Simulation summary

When CsRuO3 (No. 187) is calculated with r2SCAN, with faces that PET-OMat relaxed and DFT didn't, the energy of formation for a particle size of 5 nm, from surface slabs optimised solely by an ML potential is -1.376 eV/atom. We ran r2SCAN, with faces that PET-OMat relaxed and DFT didn't on KO3 (I4/mcm) and found that its energy of formation for a particle size of 5 nm, from surface slabs optimised solely by an ML potential is -0.650 eV/atom.